wurtzite GaN containing 45.8 at.% scandium relative to total cations, zero pressure, single Ga26Sc22N48 SQS realization, uniform (no nucleation or domain walls) switching through the layered hexagonal structure
functional: r2SCAN meta-GGA
remark: the same calculation in r2SCAN+rVV10 missed its lab check; real films switch at far lower fields
homogeneous-switching coercive field from the path's steepest slope, forward: 11.8 MV/cm
ideal coercive field from the steepest point of the switching energy profile, backward: 12.0 MV/cm

heavily doped InAs (F-43m) with 3.7% substitution of As by Se ([Se] = 6.6×10²⁰ cm⁻³), periodic impurity array (q = 0), undoped r2SCAN+rVV10 latt. params., w/o SOC
functional: TASK on r²SCAN geometries
remark: not checked against measurements; the sampled k-points may miss some valleys
EF − E_CBM of the pure host at equal electron concentration with a homogeneous compensating background charge: 1.288 eV

RuAl (ruthenium monoaluminide) (Pm-3m), unsupported 1.12-nm-thick nanosheet with (111) faces, made, 13 atomic layers, Al-terminated on both sides, ordered Cl adlayer of 6.5 atoms/nm² on the top surface, T = 300 K, transport along [10-1]
functional: RPBE on rescaled r²SCAN geometries
remark: not checked against measurements
G_ball/W: 11.1 G₀/nm
area-specific ballistic conductance G_bal/A: 0.757 ×10¹⁵ S/m²
ballistic conductance per area normalized to the bulk value: 0.570
ratio of electrical conductivity to that of the bulk for a common constant relaxation time: 0.290
ballistic conductance relative to the clean film along the same crystal direction: 1.04

the aqueous equilibrium [SnF5(H2O)]⁻ + F⁻ ⇌ [SnF6]²⁻ + H2O
functional: r²SCAN-D4/SMD//B3LYP-D4 with no outer waters
remark: the same calculation in ωB97M-V/SMD missed its lab check; the method's mean absolute error on like measurements is 8.8 log units
binding constant expressed as log10 K at 25 °C: 18.4

initially clean Cu(110) after adsorption of 2.8 Br atoms per nm², removal of one surface atom as CuBr2(g), 0.72 nm² surface cell
functional: RPBE//r²SCAN+rVV10
remark: not checked against measurements; an upper bound
E_rem, lowest value among the sites found, any ligands sourced from the surface: 3.15 eV

electron-impact ion-pair formation of Al⁺ and S⁻ from gas-phase AlS
functional: r²SCAN-D4//ωB97X-D3(BJ)
remark: not checked against measurements
0 K thermochemical threshold energy: 8.43 eV

GeCl3 + HCl abstraction channel of the gas-phase H + GeCl4 reaction
functional: transition-state theory with Eckart tunneling on ωB97M-V//ωB97X-D3(BJ)
decadic logarithm of the fraction of reactive collisions in the infinite-pressure limit at 100 °C: -7.6
decadic logarithm of the fraction of reactive collisions in the infinite-pressure limit at 200 °C: -6.3
decadic logarithm of the fraction of reactive collisions in the infinite-pressure limit at 300 °C: -5.5
decadic logarithm of the fraction of reactive collisions in the infinite-pressure limit at 400 °C: -4.9

diamond-cubic germanium, Au_{i} center, [defect] = 1×10²⁰ cm⁻³, q = +1, ignoring scattering from mobile carriers
functional: PBEsol (partly with r²SCAN force constants) + T-matrix and Boltzmann transport
remark: the same calculation in r2SCAN missed its lab check on dopants that give free carriers; the host's gap nearly or wholly closes in this functional; rough, as an atom is too loosely held to be harmonic; sensitive to a small gap between the defect's levels
κL (300 K, massless defect, IFC perturbation only): 28.2 W/(m·K)

pristine (001) facet of C54-type TiSi2, O atom (bonded to H and O, and to Ti of the surface) of intact adsorbed H2O2, surface coverage 0.64 nm⁻²
functional: r²SCAN ΔSCF on r²SCAN+rVV10 geometries
remark: its lab check passed, but had no case like this; the thin slab distorts; the surface is metastable, as it has a lower form; at best metastable, as a reacted form is lower
O 1s BE (vs. EF, one-point calibration to experiment): 533.18 eV

amorphous mixed oxide of indium, gallium and zinc in the atomic proportions 1:1:4, Zn atom (bonded to 4 O; 3.89 Å from the defect) at interstitial H (charge +1; as a hydroxyl; nearest metals Zn at 2.3 Å, Zn at 2.4 Å, Zn at 2.4 Å, In at 2.5 Å and Zn at 2.6 Å)
functional: LAK on r²SCAN geometries
remark: such values missed their lab check; a learned potential made the glass; includes a lasting rearrangement of the glass
zinc-67 quadrupolar coupling C_Q: -21.1 MHz

InGaZnO4 (indium gallium zinc oxide) (P2/m), Se_{O} center, Ga and Zn ordered in rows, charge +1, spin 1/2, on the O site with 2 Ga and 2 Zn at a mean 2.03 Å, about Cs symmetry, nucleus: O with 1 Zn at 1.94 Å and 3 In at 2.17 to 2.18 Å, 2.96 Å from the atom with the most spin
functional: HSE06 hybrid DFT
remark: this charge is never the stable one
p-projected spin magnetization within the atom's PAW sphere: 0.060 electrons

W(CO)6 adsorbed on bare Si(100), with buckled dimers (p(2×2)), coverage 0.85 per nm², reacted: split into WC5O5 (on Si) and CO (on Si), 1 W-C bond opened
functional: RPBE-D3//r²SCAN+rVV10
remark: the same calculation in r2SCAN+rVV10 missed its lab check; other products may be lower
reactive adsorption energy E_ads vs. gas-phase adsorbate (more negative = stronger binding): -1.36 eV

O2* on Ir(111) at an EtCp precoverage of 1.2 nm⁻², surface cell area 1.61 nm²
functional: rev-vdW-DF2
adsorbate net charge from Bader charge analysis: -0.78 e
change in surface work function after adsorption: 0.14 eV
largest harmonic frequency of the adsorbed species: 639 cm^-1

the gas-phase dissociative electron attachment e⁻ + B(CF3) → B + CF3⁻
functional: B2GP-PLYP-D3(BJ)//ωB97X-D3(BJ)
remark: not checked against measurements
0 K thermochemical threshold energy: 1.57 eV

ruthenium (0001) bearing a complete H adlayer in the fcc positions, Cl atom (bonded to Al; one of 3 alike) of intact adsorbed AlCl3, surface coverage 0.99 nm⁻²
functional: PBEsol ΔSCF on r²SCAN+rVV10 geometries
remark: its lab check passed, but had no case like this
Cl 2p3/2 BE (vs. EF, one-point calibration to experiment): 197.92 eV

Ge(OH)4 + HF = GeF(OH)3(H2O) (aqueous)
functional: r²SCAN-D4/SMD//B3LYP-D4 with 12 explicit outer waters
remark: not checked against measurements, and ωB97M-V/SMD's mean absolute error on binding constants is 1.8 log units
log K at 25 °C: 2.3